gas-phase dissociative electron attachment e⁻ + GeH2MeCl → GeH2Me + Cl⁻; CCSD(T)//ωB97X-D3(BJ) (remark: not checked against measurements); thermodynamic threshold (T = 0 K): 0.71 eV
the reaction MoOCl4* → MoOCl3* + Cl* on Mo(110) precovered with 8.0 Cl per nm², 1.12 nm² cell; harmonic transition-state theory on r2SCAN+rVV10//rev-vdW-DF2 (remark: the same calculation in rev-vdW-DF2 missed its lab check on clean surfaces' barriers; the layer rearranges into a higher form than its reference, and a lower one may exist; an adsorbed state may be short-lived; only an estimate, as no saddle converged; may be too fast, as any rise to the separated fragments isn't counted); base-10 logarithm of the forward reaction rate constant in s⁻¹ at 200 °C: 8.0; base-10 logarithm of the forward reaction rate constant in s⁻¹ at 300 °C: 9.1; base-10 logarithm of the forward reaction rate constant in s⁻¹ at 400 °C: 9.9
loss of one Br atom from adsorbed WBr₄ to the W(110) surface, leaving WBr₃* and Br*; harmonic transition-state theory on rev-vdW-DF2 (remark: this method missed its lab check on barriers; the barrier may be too low, as DFT didn't follow the whole path; a reactant or product has no intact minimum); base-10 logarithm of the forward reaction rate constant in s⁻¹ at 200 °C: 10.9; base-10 logarithm of the forward reaction rate constant in s⁻¹ at 300 °C: 11.2; base-10 logarithm of the forward reaction rate constant in s⁻¹ at 400 °C: 11.4
(In, F) co-substituted perovskite SrTiO₃ (1 In on Ti sites and 1 F on O sites per 4 formula units), minimum-energy configuration among those examined, symmetry P1, at zero applied stress; PBEsol (remark: not checked against measurements); lowest Γ-point optical phonon frequency (20-atom cell, no LO-TO splitting): 60 cm⁻¹; Gamma-point frequency of the top optical branch (20-atom cell, nonanalytic term omitted): 792 cm⁻¹
Si₃N₄, recoil event initiated on the nitrogen sublattice, β-Si₃N₄ structure type, one 17.2 eV recoil event along [0.03 -0.27 0.24 1] from a site on a threefold rotation axis with 3-fold silicon coordination, directed 41° away from a bonded neighbour, nitrogen atom 2.7 Å ahead lying 0.9 Å off the initial line of flight, 182-atom supercell at 0 K; r2SCAN molecular dynamics; instantaneous KE of the primary recoil (t = 2.99 fs): 13.95 eV; instantaneous KE of the primary recoil (t = 3.8 fs): 12.23 eV; instantaneous KE of the primary recoil (t = 5.6 fs): 9.08 eV; instantaneous KE of the primary recoil (t = 7.67 fs): 7.63 eV; instantaneous KE of the primary recoil (t = 12.47 fs): 3.91 eV; instantaneous KE of the primary recoil (t = 17.65 fs): 2.48 eV
gas-phase dissociative ionization e⁻ + CoMe(CO) → Co(CO)⁺ + CH3 + 2 e⁻; B2GP-PLYP-D3(BJ)//ωB97X-D3(BJ) (remark: not checked against measurements); thermodynamic threshold (T = 0 K): 9.66 eV
low-density amorphous InGaZnO₄ (4.75 g/cm³), Ga atom (bonded to 5 O; 3.29 Å from the defect) at an O vacancy (charge 0; the missing O was bonded to 2 In and 1 Zn; nearest metals In at 1.8 Å, Zn at 2.2 Å, In at 2.5 Å, Ga at 3.3 Å and In at 3.6 Å); r2SCAN (remark: such values missed their lab check; a learned potential made the glass; includes a lasting rearrangement of the glass); ⁷¹Ga quadrupolar coupling constant C_Q: 12.2 MHz; EFG asymmetry parameter η: 0.83
Sr₃In₄Pb (Cmcm), r²SCAN geometry, a < b < c setting; LAK + Boltzmann transport with a constant mean free path (remark: not checked against measurements); transverse orbital magnetoresistance Δρ/ρ at Bλ = 100 T nm (averaged over three axes): 3.8 %; transverse orbital magnetoresistance Δρ/ρ at Bλ = 1000 T nm (averaged over three axes): 110 %; orbital magnetoresistance with field parallel to current (average of three axes, B times mean free path = 100 T nm): 1.1 %; orbital magnetoresistance with field parallel to current (average of three axes, B times mean free path = 1000 T nm): 12 %